Computed values

| crystal | symmetry | case | functional | result |
|---|---|---|---|---|
| KTl2RuBr8 | P2/m | - | r2SCAN+rVV10 | unscreened plasma energy of the conduction electrons 1.49 eV; unscreened plasma energy (minimum over polarisation directions) 1.24 eV; position of the lowest plasmon resonance 14.17 eV; solar absorptance α_s (opaque) 79 %; visible light transmission (VLT) through a 10 nm film 77 %; hyperbolic spectral bandwidth Δ(ħω) 0.00 eV |
| C18H17BrO4 | P-1 | - | r2SCAN+rVV10 | energy offset between the first and second valence bands 0.00 eV |
| C16H14N4 | P21/c | - | r2SCAN+rVV10 | formation energy relative to the convex hull 264 meV/atom; atomisation energy per atom 5.08 eV atom⁻¹; density 1.38 g/cm³ |
| fluorite-type NbH2 | - | - | r²SCAN | elastic shear modulus 82.4 GPa; Young's modulus 216 GPa; Poisson coefficient 0.31; density 6.71 g/cm³; incompressibility K 187 GPa; universal anisotropy index (5G_V/G_R + K_V/K_R − 6) 0.05 |
| Fe4CuAl5 | P4/mmm | - | r²SCAN | 3d-projected local density of states at the Fermi level per eV per iron atom 0.65; 3d-projected local density of states at the Fermi level per eV per copper atom 0.062; 3p-projected local density of states at the Fermi level per eV per aluminum atom 0.13 |
| Zr4NiN2 | Cmcm | - | r²SCAN | intensity reflection coefficient at 450 nm 45 %; intensity reflection coefficient at 550 nm 45 %; intensity reflection coefficient at 633 nm 49 %; intensity reflection coefficient at 650 nm 50 % |
| K2PbZnCl6 | R-3 | - | r2SCAN+rVV10 | calculated smallest valence-to-conduction band separation at the same k-point 4.03 eV; calculated band-gap energy (incl. SOC) 3.16 eV |
| YRu2GeSi | I4mm | - | r²SCAN | 4d-projected local density of states at the Fermi level per eV per yttrium atom 0.50; 4d-projected local density of states at the Fermi level per eV per ruthenium atom 0.53; 4s-projected local density of states at the Fermi level per eV per germanium atom 0.027; 4p-projected local density of states at the Fermi level per eV per germanium atom 0.18; 3p-projected local density of states at the Fermi level per eV per silicon atom 0.15 |
| K3CmSi2O7 | P63/mmc | - | r2SCAN shifted to the HSE06 gap | photon energy at which the direct absorption coefficient reaches 1 μm⁻¹ 5.59 eV; calculated absorption onset energy minus bandgap 0.99 eV; photon energy at which the direct absorption coefficient reaches 10 μm⁻¹ 7.11 eV; direct optical absorption coefficient α at λ = 589 nm 0.00 per μm; ideal solar conversion efficiency of a 0.5 micron thick PV cell without phonon-assisted absorption 0.0 % |
| Li2SrCrN3 | Pbca | - | r2SCAN shifted to the HSE06 gap | calculated absorption onset energy minus bandgap 0.12 eV; photon energy at which the direct absorption coefficient reaches 10 μm⁻¹ 2.64 eV; direct optical absorption coefficient α at λ = 589 nm 0.00 per μm; ideal solar conversion efficiency of a 0.5 micron thick PV cell without phonon-assisted absorption 13.6 % |
| La2MgGa6 | P-3m1 | - | r²SCAN | elastic shear modulus 45.1 GPa; Young's modulus 111 GPa; Poisson coefficient 0.23; density 6.28 g/cm³; incompressibility K 67.3 GPa; universal anisotropy index (5G_V/G_R + K_V/K_R − 6) 0.20 |
| elpasolite Cs2NaPuCl6 | - | - | r2SCAN+U | atomic volume 32 Å^3/atom |
| CsRbAgP | Ama2 | - | r2SCAN+rVV10 | number of electrons in occupied 3p states per P atom 4.6; P 3p-band center vs. VBM (occupied states) -1.14 eV |
| TlTmTe2 | R-3m | - | r2SCAN+rVV10 | average electron effective mass 0.51 mₑ |
| Ca2Ni3ZnAs4 | P-4m2 | - | r²SCAN | mean Ca Bader volume 13.2 Å³; mean Ni Bader volume 14.2 Å³; mean Zn Bader volume 13.8 Å³; mean As Bader volume 21.4 Å³ |
| Sr3YCrO6 | R-3c | - | r2SCAN+U | mean combined spin moment of each Cr atom and the polarization it induces 3 μ_B |
| Sr3TlBi2 | Immm | - | r2SCAN+rVV10 | intensity reflection coefficient at 450 nm 49 %; intensity reflection coefficient at 550 nm 47 %; intensity reflection coefficient at 633 nm 51 %; intensity reflection coefficient at 650 nm 51 % |
| TaCoCuAl | F-43m | - | r²SCAN | net magnetic moment μ 0.0 Bohr magnetons per atom |
| CaScHf2N4 | Imma | - | r²SCAN | λ at the reflectance dip 630 nm; reflectance at the dip 2 % |
| Mn2Ir5SnB2 | P4/mbm | 193Ir nuclear gamma resonance (NGR) spectrum | r²SCAN | mean isomer shift δ with respect to metallic iridium -0.71 mm/s |
| NaMnBr5 | P-1 | - | r2SCAN+U+rVV10 | Bader partial charge averaged over Na sites 0.88 e; Bader partial charge averaged over Mn sites 1.42 e; Bader partial charge averaged over Br sites -0.46 e |
| NbRhIr4 | Cmmm | - | r²SCAN | 4d-projected local density of states at the Fermi level per eV per niobium atom 0.25; 4d-projected local density of states at the Fermi level per eV per rhodium atom 0.54; 5d-projected local density of states at the Fermi level per eV per iridium atom 0.66 |
| La2AgAl7 | P-4m2 | - | r²SCAN | ΔE_f -0.4 eV atom⁻¹ |
| La2Ag3Au | Pmm2 | - | r²SCAN | unscreened plasma energy of the conduction electrons 4.27 eV; unscreened plasma energy (minimum over polarisation directions) 3.72 eV; position of the lowest plasmon resonance 10.52 eV; −ε_1/ε_2 at 633 nm 0.97; solar absorptance α_s (opaque) 34 %; visible light transmission (VLT) through a 10 nm film 41 % |
| Mn4(P4O13)(PO4)(P2O7) | P-1 | - | HSE | calculated smallest valence-to-conduction band separation at the same k-point 2.19 eV |
| K2LiPuBr6 | P21/c | - | r2SCAN+rVV10 | calculated smallest valence-to-conduction band separation at the same k-point 1.09 eV; calculated band-gap energy (incl. SOC) 0.86 eV |
| YHPo | P-6m2 | - | HSE | calculated smallest valence-to-conduction band separation at the same k-point 2.17 eV; calculated band-gap energy (incl. SOC) 1.49 eV; calculated smallest direct gap including spin–orbit coupling (SOC) 1.58 eV |
| V2InC | P63/mmc | - | r²SCAN | Bader partial charge averaged over V sites 1.19 e; Bader partial charge averaged over In sites -0.53 e; Bader partial charge averaged over C sites -1.86 e |
| Sc8Ga2Bi | C2/m | - | r²SCAN | plasma energy 1.14 eV; RMS Fermi velocity 1.20 ×10⁵ m/s; product of electrical resistivity ρ and carrier mean free path λ 49.5 ×10⁻¹⁶ Ω m²; minimum plasma frequency 0.93 eV; largest intraband plasma frequency 1.25 eV; product of bulk resistivity and mean free path (ρ_0λ) along the optimal axis 42.2 ×10⁻¹⁶ Ω m² |
| La2PdCu3As4 | P-4m2 | - | r²SCAN | ε′(633 nm) 5.1; absorptive part ε_2 of the complex permittivity for 633 nm light 21 |
| Zr2NbPt9 | P4/mmm | - | r²SCAN | mean Zr Bader volume 11.5 Å³; mean Nb Bader volume 11.9 Å³; mean Pt Bader volume 17.6 Å³ |
| MgMn2S4 | I41/amd | - | r²SCAN | formation energy relative to the convex hull 47 meV/atom; atomisation energy per atom 3.94 eV atom⁻¹; density 3.18 g/cm³ |